Calculated properties

With HSE06 ΔSCF on r2SCAN+rVV10 geometries, we obtain for a surface Ga atom (bonded to 5 O; 1.7 Å below the adsorbate-free surface's top heavy atom) beside reacted TaCl5 (split into Cl4Ta (on Ga and O) and Cl (on Ga)) on clean β-Ga2O3(010) surface (surface coverage 0.73 nm⁻²) (remark: its lab check passed, but had no case like this; the surface is metastable, as it has a lower form; other products may be lower) a core-level Ga 2p3/2 binding-energy shift (relative to the substrate's own line) of 0.44 eV.